First-principles data

Compound & Symmetry & Case & Method & Remark & Formation energy [eV per atom] \\
\hline
Mg2Ir5NiB2 & P4/mbm & - & PBEsol & - & -0.36 \\
HfZrSeS3O2 & - & 2D sheet & LDA & - & -1.70 \\
Li2La2Si2Ge & Cmc2_1 & - & LDA & doubtful: it includes the strain energy of another functional's geometry & -0.68 \\
ordered PdTe0.25S1.75 & R3 & - & PET-OMat-S (machine-learned potential) & - & -0.21 \\
MgPb4SnSe6 & P2/m & - & PET-OMAD-S (machine-learned potential) & - & -0.62 \\
ordered WSe0.5Te1.5 & Pm & - & MACE-MPA-0 (machine-learned potential) & doubtful: it includes the strain energy of another functional's geometry & -0.19 \\
L10 TiGa & - & - & SCAN & doubtful: it includes the strain energy of another functional's geometry & -0.57 \\
Sc3CuS3Te2 & P-62m & - & LDA & doubtful: it includes the strain energy of another functional's geometry & -0.99 \\
ordered K2.5Na0.5Sb & P3m1 & - & PBEsol & - & -0.39 \\
Ga6AlP2As5 & R3m & - & r²SCAN & - & -0.49 \\
In2Al3GaAs6 & C2 & - & PBEsol & - & -0.32 \\
ordered AlSe0.5S0.5 & R3m & - & LDA & - & -0.81 \\
PbCdSeS & I-4m2 & - & MACE-MPA-0 (machine-learned potential) & - & -0.48 \\
NaAlGe & P4/nmm & - & MACE-MPA-0 (machine-learned potential) & - & -0.21 \\
ordered Zr0.5Ti0.5Si2 & Pmmn & - & PBEsol & doubtful: it includes the strain energy of another functional's geometry & -0.71 \\
InGaN2 & R-3m & - & r²SCAN & - & 0.01 \\
LiCa2Mg & Fm-3m & - & PET-OMat-S (machine-learned potential) & - & -0.03 \\
Cd2Ti3O8 & R-3m & - & MACE-MPA-0 (machine-learned potential) & - & -2.52 \\
ScGaInN3 & Pm & - & RPBE & doubtful: it includes the strain energy of another functional's geometry & -0.28 \\
In2AlGaO6 & R3 & - & LDA & doubtful: it includes the strain energy of another functional's geometry & -2.21 \\
ordered SnSe0.75S0.25 & Pm-3m & - & PET-OMat-S (machine-learned potential) & - & -0.43 \\
ZrTiPt2Si2 & Pmn2_1 & - & PBE & - & -1.08 \\
Hg7S2Te5 & Cm & - & LDA & - & -0.15 \\
K2NaCl3 & P-3m1 & - & PET-MAD-S 1.6+D3(BJ) (machine-learned potential) & - & -2.26 \\